Computed values

With r²SCAN, we obtain for an O atom (bonded to 1 In and 2 Ga; 2.62 Å from the defect) at an O vacancy holding one H (charge +1; as H on metal; the missing O was bonded to 3 In and 1 Ga; nearest metals In at 2.1 Å, In at 2.3 Å, In at 2.3 Å, Ga at 2.4 Å and Ga at 3.7 Å) in non-crystalline In–Ga–Zn oxide with [In]:[Ga]:[Zn] = 3:2:1 (remark: such values missed their lab check; a learned potential made the glass) a ¹⁷O quadrupole coupling C_Q (eQV_zz/h) of 5.12 MHz and an electric field gradient asymmetry parameter of 0.75. Calculations on an O atom (bonded to 4 Ga; 3.84 Å from the defect) at interstitial H (charge -1; as a hydroxyl; nearest metals Zn at 2.3 Å, Ga at 2.3 Å, Ga at 2.4 Å, Ga at 2.7 Å and Ga at 3.0 Å) in amorphous Ga-Zn mixed oxide with a molar Ga-to-Zn ratio of 5:1 with LAK on r2SCAN geometries (remark: such values missed their lab check; a learned potential made the glass; metals trap two of the electrons; includes a lasting rearrangement of the glass) yield a ¹⁷O quadrupole coupling C_Q (eQV_zz/h) of 2.02 MHz. Calculations on an O atom (bonded to 1 In and 2 Ga; 3.38 Å from the defect) at an O vacancy holding one H (charge +1; as H on metal; the missing O was bonded to 3 In; nearest metals In at 2.1 Å, In at 2.2 Å, In at 2.6 Å, Ga at 2.7 Å and Ga at 3.2 Å) in amorphous In-Ga-Zn oxide (In:Ga:Zn = 2:1:3) with r²SCAN (remark: such values missed their lab check; a learned potential made the glass) yield a ¹⁷O quadrupole coupling C_Q (eQV_zz/h) of 4.10 MHz and an electric field gradient asymmetry parameter of 0.25. With r²SCAN, we obtain for an O atom (bonded to 3 In at 2.04 to 2.31 Å) in amorphous In-Ga oxide (In:Ga = 2:1) (defect-free, quenched sample 3) (remark: such values missed their lab check; a learned potential made the glass) a ¹⁷O quadrupole coupling C_Q (eQV_zz/h) of 5.53 MHz and an electric field gradient asymmetry parameter of 0.52. Calculations on an O atom (bonded to 1 In and 3 Zn; 2.81 Å from the defect) at an O vacancy holding one H (charge -1; as H on metal; the missing O was bonded to 2 In and 2 Zn; nearest metals Zn at 1.9 Å, In at 1.9 Å, Zn at 2.1 Å, In at 2.4 Å and Zn at 2.7 Å) in amorphous In-Zn oxide (In:Zn = 1:3) with r²SCAN (remark: such values missed their lab check; a learned potential made the glass; it may ionize in a larger cell; metals trap two of the electrons, and in HSE06 such forms are almost never as stable as charge +1) yield a ¹⁷O quadrupole coupling C_Q (eQV_zz/h) of 2.91 MHz and an electric field gradient asymmetry parameter of 0.62. With r²SCAN, we obtain for an O atom (bonded to 2 Ga and 1 Zn at 1.84 to 1.95 Å) in amorphous Ga-Zn mixed oxide with a molar Ga-to-Zn ratio of 1:5 (undefected host, quenched structure no. 5) (remark: such values missed their lab check; a learned potential made the glass) a ¹⁷O quadrupole coupling C_Q (eQV_zz/h) of 4.09 MHz and an electric field gradient asymmetry parameter of 0.79. With LAK on r2SCAN geometries, we obtain for an O atom (bonded to 3 Ga; 2.52 Å from the defect) at an O vacancy (charge 0; the missing O was bonded to 3 Ga; nearest metals Ga at 1.6 Å, Ga at 1.8 Å, Ga at 2.1 Å, Ga at 3.1 Å and Ga at 3.3 Å) in non-crystalline Ga2O3 (remark: such values missed their lab check; a learned potential made the glass) a ¹⁷O quadrupole coupling C_Q (eQV_zz/h) of 5.61 MHz. With r²SCAN, we obtain for an O atom (bonded to 2 In and 2 Ga at 1.88 to 2.27 Å) in amorphous In-Ga mixed oxide with a molar In-to-Ga ratio of 1:2 (undefected host, quenched structure no. 4) (remark: such values missed their lab check; a learned potential made the glass) a ¹⁷O quadrupole coupling C_Q (eQV_zz/h) of 1.75 MHz and an electric field gradient asymmetry parameter of 0.26. With LAK on r2SCAN geometries, we obtain for an O atom (bonded to 2 In and 1 Zn; 3.76 Å from the defect) at an O vacancy (charge +2; the missing O was bonded to 2 In and 2 Zn; nearest metals In at 2.1 Å, In at 2.2 Å, Zn at 2.4 Å, Zn at 2.7 Å and Zn at 3.3 Å) in amorphous In-Zn mixed oxide with a molar In-to-Zn ratio of 1:1 (remark: such values missed their lab check; a learned potential made the glass) a ¹⁷O quadrupole coupling C_Q (eQV_zz/h) of 4.95 MHz. With LAK on r2SCAN geometries, we obtain for an O atom (bonded to 1 In, 2 Ga and 1 Zn; 4.00 Å from the defect) at interstitial H (charge -1; as a hydroxyl; nearest metals Zn at 2.3 Å, Ga at 2.6 Å, In at 2.7 Å, In at 2.7 Å and In at 2.8 Å) in amorphous In-Ga-Zn oxide (In:Ga:Zn = 1:2:1) (remark: such values missed their lab check; a learned potential made the glass; metals trap two of the electrons, and in HSE06 such forms are almost never as stable as charge +1; includes a lasting rearrangement of the glass) a ¹⁷O quadrupole coupling C_Q (eQV_zz/h) of -2.39 MHz. With r²SCAN, we obtain for an O atom (bonded to 4 Zn; 3.23 Å from the defect) at interstitial H (charge +1; as a hydroxyl; nearest metals Zn at 2.2 Å, Zn at 2.3 Å, Zn at 2.5 Å, Zn at 2.8 Å and Zn at 2.9 Å) in amorphous In-Zn mixed oxide with a molar In-to-Zn ratio of 1:5 (remark: such values missed their lab check; a learned potential made the glass) a ¹⁷O quadrupole coupling C_Q (eQV_zz/h) of -1.68 MHz and an electric field gradient asymmetry parameter of 0.86. With r²SCAN, we obtain for an O atom (of a hydroxyl; neighbours Zn at 1.91 Å (which has 4 O), Zn at 1.96 Å (4 O); H at 0.984 Å; 0.98 Å from the defect) at interstitial H (charge +1; as a hydroxyl; nearest metals Zn at 2.3 Å, Zn at 2.4 Å, Ga at 2.5 Å, Zn at 2.8 Å and Zn at 3.0 Å) in amorphous Ga-Zn mixed oxide with a molar Ga-to-Zn ratio of 1:2 (remark: such values missed their lab check; a learned potential made the glass) a ¹⁷O quadrupole coupling C_Q (eQV_zz/h) of 6.89 MHz and an electric field gradient asymmetry parameter of 0.35.